DFT results

formula	space group	system	functional	remark	ionization energy [eV]
monoclinic Sn2PtS6	C2/m	2D sheet, 1L	HSE06+D3	-	7.0
ZnPS3	-	2D sheet	mBEEF	-	7.0
barium oxide	-	(10-10)-oriented film, ca. 8 Å thick, outermost barium exchanged for calcium	rev-vdW-DF2	-	3.9
orthorhombic barium zinc oxysulfide(100) surface	Pca21	slab thickness = 12.5 Å	GAM	-	4.2
V2CdBr6	-	neutral Br vacancy (next to 3 V) in a sheet, 27-atom cell	HSE06+SOC	not the ground state	5.0
monoclinic Ga6Te4SeS	Cm	2D sheet, number of layers: 2	N12	doubtful	5.0
rhombohedral TeSe2	R-3m	2D sheet, number of layers: 5	HSE06+D3	-	5.8
MoTlOCl4	-	2D sheet	r2SCAN	-	6.6
orthorhombic ordered Mg0.5Zn0.5O(100) surface	Pna21	slab thickness = 14.1 Å	HSE06	-	6.6
triclinic K3BiO4(010) surface	P-1	slab thickness = 12.3 Å	HISS+SOC	-	6.6
monoclinic MgSn3O4	C2/m	2D sheet, 1L	rVV10	-	5.1
germanium monosulfide	-	substitutional indium on the germanium site (In_{Ge}) in a sheet, on 1 of 16 sublattice sites	HISS	doubtful	6.8
orthorhombic Sr2ZnPAs(100) surface	Cmc21	slab thickness = 6.3 Å	PBEsol	-	3.6
orthorhombic CsCNSe(010) surface	Pnma	slab thickness = 12.7 Å	PBEsol	-	5.2
monoclinic Ba4TeI4(110) surface	C2/m	slab thickness = 9.2 Å	BEEF-vdW	-	2.9
ThNI	-	Br substituting for I in a sheet, 25% Br	HISS+SOC	-	6.8